First-principles data

Q: What does HSE06 give for ordered In0.25Al0.75As0.125P0.125Sb0.75 in Cm?
A: The shortest distance from Al to its first shell of neighbours is 2.452 Å and the longest distance from Al to its first shell of neighbours is 2.731 Å.